Within r2SCAN+U, manganous pyrophosphate (space group #14) is found to have a specific heat at constant volume at 298 K of 0.646 J/(g K).

chalcopyrite copper thiogallate was studied in r2SCAN meta-GGA, where its specific heat at constant volume at 298 K equals 0.453 J/(g K).

BaMn2O4 (space group #11) was studied in r2SCAN+U, where its specific heat at constant volume at 298 K equals 0.446 J/(g K).

BaY2Si2O7F2 (space group #2) was studied in r2SCAN meta-GGA, where its specific heat at constant volume at 298 K equals 0.488 J/(g K).

Within r2SCAN+rVV10, FeSb2Se4 (space group #12) is found to have a specific heat at constant volume at 298 K of 0.274 J/(g K).

Cs2KBP2 (space group #12) was studied in r2SCAN+rVV10, where its specific heat at constant volume at 298 K equals 0.353 J/(g K).

Within r2SCAN+U, CoNbO4 (space group C2/m) is found to have a specific heat at constant volume at 298 K of 0.486 J/(g K).

Within r2SCAN meta-GGA, K3Cu2O4 (space group #63) is found to have a specific heat at constant volume at 298 K of 0.611 J/(g K).